{"formula": "4H-SiC", "case": "F_i-Cl_C pair, 4H polytype, charge +1, spin 1/2, on the hexagonal site of C, about C1 symmetry, nucleus: Si with 3 C at 1.83 to 1.84 Å, 1 Cl at 2.55 Å and 1 Si at 2.63 Å, with the most spin", "xc": "DD-PBE0 on HSE06 geometries", "remark": "the isotropic part lacks core polarization", "isotropic HFCC of ²⁹Si [MHz]": -90.8, "anisotropic ²⁹Si hyperfine constant b (A∥ = a + 2b) [MHz]": -43.1}
{"formula": "diamond cubic Si", "sg": "Fd-3m", "case": "Se on Si's site next to Te on Si's site, charge +1, spin 1/2, about C3v symmetry, nucleus: Si with 4 Si at 2.35 to 2.36 Å, 3.68 Å from the atom with the most spin, mean of 6 alike", "xc": "PBEsol on HSE06 geometries", "remark": "probably depends on the cell's size; sensitive to the k-mesh; the isotropic part lacks core polarization", "isotropic HFCC of ²⁹Si [MHz]": -12.0, "anisotropic ²⁹Si hyperfine constant b (A∥ = a + 2b) [MHz]": -0.53}